| formula | symmetry | system | functional | isomer shift of ⁵⁷Fe [mm/s] |
|---|---|---|---|---|
| ahrensite (Fe2SiO4) | - | element: Fe | r2SCAN, calibrated | 1.06 |
| Li2FeO3 | C2 | element: Fe | r2SCAN, calibrated | 0.08 |
| CuFeCl6 | P2/m | element: Fe | r2SCAN, calibrated | 0.52 |